CsYCdBr₆ (space group #149), (112̄0) slab, d_slab = 3.6 Å / r²SCAN / surface energy 0.16 J/m²
Nb₄Ru₅Ir (space group #2), (100) slab, d_slab = 8.9 Å / DFT-LDA (remark: doubtful: it includes the strain energy of another functional's geometry) / surface energy 2.85 J/m²
IrIn₂ (space group #225), (110) slab, d_slab = 4.5 Å / GGA-PBEsol / surface energy 1.13 J/m²
AgAuAl2O4 (space group P-6m2), (11-20) surface, 5.8 Å film / vdW-DF-C09 (remark: doubtful: it includes the strain energy of another functional's geometry) / surface energy 1.77 J/m²